DFT results

When the reaction Ir(EtCp)(chd)* → Ir(cyclo[CH2CHCHCHCHCH])(EtCp)* + H* on Ir(211) precovered with 7.7 CO per nm² (1.82 nm² cell, chd: 1,3-cyclohexadiene) is calculated with harmonic transition-state theory on RPBE//rev-vdW-DF2 (remark: may be too fast, as any rise to the separated fragments isn't counted), the log10 of the unblocked reaction probability per gas-surface encounter at 300 °C (no blocking by the layer) is -37.5.
When the dissociation of adsorbed HCHO into adsorbed CH₂ and O on Cl-precovered Ru(0001) (5.9 Cl atoms per nm²) (lateral cell area: 1.02 nm²) is calculated with harmonic transition-state theory on optB88-vdW//rev-vdW-DF2 (remark: the same calculation in rev-vdW-DF2 missed its lab check on clean surfaces' barriers; any barrier to entering the layer is left out), the log10 of the unblocked reaction probability per gas-surface encounter at 300 °C (no blocking by the layer) is -5.1.
When the Rh(111) surface step HCOOH(a) → COOH(a) + H(a) (1.9 MeCp/nm² preadsorbed) (lateral cell area: 1.57 nm²) is calculated with harmonic transition-state theory on rev-vdW-DF2 (remark: this method missed its lab check on clean surfaces' barriers; any barrier to entering the layer is left out), the log10 of the unblocked reaction probability per gas-surface encounter at 300 °C (no blocking by the layer) is -1.4.
We ran harmonic transition-state theory on rev-vdW-DF2 on the reaction MoO2(acac)2* → MoO2(acac)* + acac* on Mo(321) precovered with 9.0 NH per nm² (1.67 nm² cell, acac: acetylacetonate) (remark: this method missed its lab check on clean surfaces' barriers; the barrier may be far too high, as the path may not begin at the reactant's lowest pose; the surface itself rearranges; the layer rearranges into a higher form than its reference, and a lower one may exist; the search may have missed a lower arrangement of the layer; any barrier to entering the layer is left out; only an estimate, as no saddle converged; may be too fast, as any rise to the separated fragments isn't counted) and found that its log10 of the unblocked reaction probability per gas-surface encounter at 300 °C (no blocking by the layer) is 0.0.